Computed values

Formula	Space group	Functional	Calculated E_gap [eV]
Ba4Ce2BiNbO12	No. 148	r²SCAN	1.35